## Y3PTe2 (P-3m1)
DFT-HSE06 results
density of states within about 0.2 eV of the Fermi energy: 0.355 states/eV per atom